Computed values

IrLi3N (space group Pm-3m)
functional: SevenNet-0 (machine-learned potential)
formation energy from the elements: 0.49 eV per atom